Computed values

monoclinic Al2Te3 (space group Cc) by r²SCAN+rVV10 shifted to the HSE06 gap -> n(0) 2.71, clamped-ion dielectric permittivity ε(∞) 7.36, index of refraction at 589 nm 3.00, optical anisotropy Δn in the long-wavelength limit 0.013, Δn at 589 nm 0.061, direct absorption onset at α = 1 μm⁻¹ 2.55 eV